Bi2Te2S (P63mc, No. 186) was studied in rev-vdW-DF2, where its total magnetic moment per atom equals 0.00 μ_B/atom. Hf2BiH (P4/nmm, No. 129) was studied in r2SCAN+rVV10, where its total magnetic moment per atom equals 0.00 μ_B/atom. C40 tantalum digermanide was studied in DFT (PBEsol), where its total magnetic moment per atom equals 0.00 μ_B/atom. Sr4Sb6O19 (I23, No. 197) was studied in DFT (r2SCAN), where its total magnetic moment per atom equals 0.00 μ_B/atom.